Computed values

Compound, Space group, Case, Functional, Result
Cd3S2Se, Cm, ε_biax = -2.25% in the (100) plane, DFT-PBEsol, distance from cadmium to the furthest atom in its first coordination sphere 2.618 Å; strain perpendicular to the (100) plane 2.759 %
MgCd2Zn3O6, Cm, +3% uniaxial strain along [001], DFT-PBEsol, distance from cadmium to the furthest atom in its first coordination sphere 2.199 Å; avg. transverse strain ε_T -1.219 %
Cd2ZnSTe2, Imm2, ε_biax = -1% in the (001) plane, DFT (LDA), distance from cadmium to the furthest atom in its first coordination sphere 2.731 Å; strain perpendicular to the (001) plane 1.350 %
Mg2Zn3CdO6, Cm, uniaxially strained by +1.5% along [010], DFT-PBEsol, distance from cadmium to the furthest atom in its first coordination sphere 2.178 Å; avg. transverse strain ε_T -0.557 %
Cd3Zn5, Pmm2, 3 GPa, DFT-PBEsol, distance from cadmium to the furthest atom in its first coordination sphere 2.956 Å; relative volume change -3.722 %
CdHgZnSe3, Imm2, uniaxially strained by -2.25% along [100], DFT-PBEsol, distance from cadmium to the furthest atom in its first coordination sphere 2.618 Å; avg. transverse strain ε_T 0.752 %
Cd2B2O5, P-1, +1.5% biaxial strain in the (010) plane, DFT-PBE, distance from cadmium to the furthest atom in its first coordination sphere 2.628 Å; strain perpendicular to the (010) plane -1.664 %
MgCdZn2O4, Amm2, uniaxially strained by -0.8% along [010], DFT-PBEsol, distance from cadmium to the furthest atom in its first coordination sphere 2.224 Å; avg. transverse strain ε_T 0.237 %